CsKHf2Te4 (space group Pm)
functional: PET-OMat-S (machine-learned potential)
energy of mixing from KHfTe2 and CsHfTe2 in the R3m structure: 8.713 meV/atom